Computed values

In1 Pd2 Zn3 in P6/mmm / DFT (r2SCAN) / elastic constant (C11) 140 GPa / elastic constant (C12) 105 GPa / elastic constant (C13) 86.3 GPa / elastic constant (C33) 224 GPa / elastic constant (C44) 42.5 GPa
Co3 Ir1 Sc4 in Pmmm / DFT (r2SCAN) / elastic constant (C44) 75.4 GPa / elastic constant (C55) 70.1 GPa / elastic constant (C66) 71.1 GPa
Ge3 La6 S14 in P3 / DFT (r2SCAN) / elastic constant (C11) 102 GPa / elastic constant (C12) 39.5 GPa / elastic constant (C13) 48.8 GPa / elastic constant (C33) 98.6 GPa / elastic constant (C44) 35.3 GPa / elastic constant (C14) 0.5 GPa
Ba4BiP2 in I-42d / r2SCAN+rVV10 (remark: elastically unstable) / elastic constant (C11) 53.2 GPa / elastic constant (C12) 18.2 GPa / elastic constant (C13) 19.1 GPa / elastic constant (C33) 67.9 GPa / elastic constant (C44) 9.5 GPa / elastic constant (C66) -0.5 GPa
Co1 Si1 Ti1 in Pnma / DFT (r2SCAN) / elastic constant (C44) 127 GPa / elastic constant (C55) 117 GPa / elastic constant (C66) 128 GPa
Ag1 Pd1 Sn4 in P4/mmm / DFT (r2SCAN) / elastic constant (C11) 90.2 GPa / elastic constant (C12) 69.0 GPa / elastic constant (C13) 62.6 GPa / elastic constant (C33) 90.3 GPa / elastic constant (C44) 9.6 GPa / elastic constant (C66) 15.7 GPa
Ba2MgSn in Fm-3m / DFT (r2SCAN) / elastic constant (C11) 35.1 GPa / elastic constant (C12) 18.3 GPa / elastic constant (C44) 22.9 GPa
K2PtTe2 in Immm / r2SCAN+rVV10 / elastic constant (C11) 93.7 GPa / elastic constant (C12) 20.8 GPa / elastic constant (C13) 10.3 GPa / elastic constant (C22) 42.8 GPa / elastic constant (C23) 13.9 GPa / elastic constant (C33) 44.0 GPa
F10 Sb1 V1 in P-1 / r2SCAN+rVV10 / elastic constant (C45) -0.4 GPa / elastic constant (C46) -1.4 GPa / elastic constant (C56) -1.1 GPa
chalcopyrite BeSnP2 / DFT (r2SCAN) / elastic constant (C11) 133 GPa / elastic constant (C12) 53.4 GPa / elastic constant (C13) 51.4 GPa / elastic constant (C33) 133 GPa / elastic constant (C44) 67.3 GPa / elastic constant (C66) 69.4 GPa
Gd2 O2 Te1 in I4/mmm / DFT (r2SCAN) / elastic constant (C11) 186 GPa / elastic constant (C12) 44.2 GPa / elastic constant (C13) 41.3 GPa / elastic constant (C33) 129 GPa / elastic constant (C44) 22.7 GPa / elastic constant (C66) 61.2 GPa
Ca1 Y1 Zn10 in Pmmm / DFT (r2SCAN) / elastic constant (C44) 44.6 GPa / elastic constant (C55) 60.2 GPa / elastic constant (C66) 60.2 GPa
C12H12N10O10S2Zn in P-1 / r2SCAN+rVV10 / elastic constant (C44) 11.4 GPa / elastic constant (C55) 9.5 GPa / elastic constant (C66) 9.6 GPa / elastic constant (C14) 1.6 GPa / elastic constant (C15) -3.1 GPa / elastic constant (C16) -0.2 GPa
C5H6O6U in P21/c / r2SCAN+rVV10 / elastic constant (C11) 33.7 GPa / elastic constant (C12) 14.5 GPa / elastic constant (C13) 30.0 GPa / elastic constant (C22) 28.6 GPa / elastic constant (C23) 17.5 GPa / elastic constant (C33) 43.3 GPa
Ga1 Ni5 Y12 in Immm / DFT (r2SCAN) / elastic constant (C11) 95.8 GPa / elastic constant (C12) 36.7 GPa / elastic constant (C13) 43.8 GPa / elastic constant (C22) 97.0 GPa / elastic constant (C23) 35.7 GPa / elastic constant (C33) 103 GPa
Ba8 Pd3 Pt2 in C2/m / DFT (r2SCAN) / elastic constant (C46) 0.9 GPa